Computed values

crystal & space group & observed & method & remark & ΔH_f [eV/atom] \\
\hline
Ba2ScTaO6 & C2/m & - & MACE-MPA-0 (machine-learned potential) & - & -3.3 \\
HfRuPdGa & I-4m2 & - & rSCAN & - & -0.7 \\
tetragonal La₃N₃O₄Si₂ & #119 & - & LDA & doubtful: it includes the strain energy of another functional's geometry & -2.6 \\
La4SnSe3 & I4/mmm & - & PET-OMat-S (machine-learned potential) & - & -1.7 \\
tetragonal K₂S₄SiZn & #82 & - & PET-OMAD-S (machine-learned potential) & - & -1.0 \\
rhombohedral CSe₂W₂ & #166 & - & rev-vdW-DF2 & - & -0.2 \\
Hf3NbCN2 & I4mm & - & optB88-vdW & doubtful: it includes the strain energy of another functional's geometry & -1.4 \\
trigonal AlAs₃In₃P & #156 & - & LDA & - & -0.3 \\
Hf3Au6Zn2Ga & Immm & - & OFR2 & doubtful: it includes the strain energy of another functional's geometry & -0.4 \\
tetragonal As₄SiSnZn₂ & #121 & - & r2SCAN & - & -0.3 \\
L12 AuNi₃ & - & - & PBEsol & - & 0.1 \\
trigonal CuSe₂Y & #156 & - & PBEsol & - & -1.2 \\
ZnIn2SiN4 & I-42m & - & r2SCAN & - & -0.5 \\
rhombohedral InSb₂Sn & #166 & - & PBEsol & - & 0.0 \\
Ta2Ti3C2N3 & P-6m2 & - & HSE06 & - & -1.0 \\
orthorhombic F₃ISn₂ & #63 & - & r2SCAN & - & -2.0 \\
orthorhombic B₂CrRe & #38 & - & PET-OMat-S (machine-learned potential) & - & -0.3 \\
MgZnSn & P63mc & - & PET-MAD-S 1.6 (machine-learned potential) & - & -0.1 \\
tetragonal CsKSe & #129 & - & r2SCAN & - & -1.3 \\
hexagonal HfNZr₂ & #194 & - & r2SCAN & - & -1.0 \\
Mg3ZnS3Te & Pm & - & SevenNet-0 (machine-learned potential) & - & -1.1 \\
CuHg2AlS4 & I-42m & - & LDA & - & -0.6 \\
cubic AsCu₃S₄ & #215 & AsCu3S4 (phase not stated): formation enthalpy = -172.2 kJ/mol (298 K, EMF) & r2SCAN & - & -0.3 \\
PtTe3 & P4/mmm & - & SCAN & - & 0.0 \\
Pt4SeS3 & I-42m & - & r²SCAN+rVV10 & doubtful: it includes the strain energy of another functional's geometry & -0.5 \\
monoclinic AlGa₃PSb₃ & #8 & - & r²SCAN+D3(BJ) & doubtful: it includes the strain energy of another functional's geometry & -0.3 \\
cubic AuGaMg & #216 & - & MS2 & - & -0.4 \\
tetragonal AsBaLi₂P & #107 & - & HSE06 & doubtful: it includes the strain energy of another functional's geometry & -1.0 \\
HfNbRuZn & I4/mmm & - & r²SCAN+SOC & - & -0.3 \\
SiAsS & P-1 & - & LDA & doubtful: it relaxed to a cell whose proportions differ from the given one's by over 8% & -0.3 \\
orthorhombic B₂C₂Ca & #58 & - & LDA & doubtful: it includes the strain energy of another functional's geometry & -0.3 \\
tetragonal Au₂MgS₄ & #88 & - & r2SCAN & - & -0.5 \\